Calculated properties

1. WSrO4 (space group C2/c), Ti incorporated on the W sublattice, 1-in-4 replacement: r²SCAN (remark: doubtful: two programs disagree under PBEsol) substitutional energy 3.0 eV
2. Al5GaAs3Sb3 (space group Pmm2), Se incorporated on the Sb sublattice (site 1 of 3), 1-in-6 replacement: LDA (remark: doubtful: it includes the strain energy of another functional's geometry) substitutional energy -0.2 eV
3. Al3Ga3PSb5 (space group Pmm2), Sn incorporated on the Sb sublattice (site 4 of 5), 1-in-10 replacement: r²SCAN substitutional energy 1.0 eV
4. Ta4SrO11 (space group P6_322), Au incorporated on the Ta sublattice (site 1 of 2), 1-in-8 replacement: MACE-MPA-0+D3(BJ) (machine-learned potential) substitutional energy 12.2 eV
5. RuBa2N2 (space group I4/mmm), La incorporated on the Ba sublattice, 1-in-10 replacement: WC (remark: doubtful: it includes the strain energy of another functional's geometry) substitutional energy -0.7 eV
6. LaCoC (space group P42/mmc), Sr substituting for La, 1 in 8: MACE-MPA-0 (machine-learned potential) substitutional energy 1.2 eV
7. Zn5Pt5La2 (space group Pmmm), Fe incorporated on the Pt sublattice (next to 6 Zn), 1-in-10 replacement: r2SCAN+rVV10 substitutional energy 2.0 eV
8. Nb2TiZnO8 (space group P2), Al incorporated on the Zn sublattice, 1-in-4 replacement: r²SCAN substitutional energy -2.8 eV
9. CrNaRb2Cl6 (space group Fm-3m), vanadium incorporated on the Cr sublattice, 1-in-4 replacement: PBEsol substitutional energy -0.4 eV
10. rock-salt InAs (space group Fm-3m), Te substituting for As, 1 in 16: mBEEF (remark: doubtful: it includes the strain energy of another functional's geometry) substitutional energy -0.5 eV
11. Pd4BaB (space group Pnma), Ag incorporated on the Pd sublattice (11-fold site), 1-in-16 replacement: MS-B86bl (remark: doubtful: it includes the strain energy of another functional's geometry) substitutional energy 0.5 eV
12. NiY2Ge6 (space group Pm), Zr incorporated on the Y sublattice (10-fold site), 1-in-8 replacement: PBEsol substitutional energy 0.4 eV